Computed values

Within r²SCAN+rVV10, a free-standing (100) film of 6 cation layers cut from antipolar orthorhombic (Pbca) Hf0.5Zr0.5O2 (indexed on a 10.0 × 5.2 × 5.1 Å cell, Hf and Zr in alternate planes, at -1.5% biaxial strain, bare) (remark: not checked against measurements; it may have no barrier to the lower form; only metastable) is found to have a surface stress along the cell's 4.99 Å edge (positive if tensile) of 1.56 N/m, a surface stress perpendicular to the cell's 4.99 Å edge (positive if tensile) of 4.11 N/m and a magnitude of the shear surface stress along the cell's 4.99 Å edge of 2.87 N/m.